Cd(OH)Br (P63mc) was studied in r²SCAN+rVV10, where its me* (∥ ab) equals 0.29 m₀ and its electron effective mass along the c axis equals 0.25 m₀.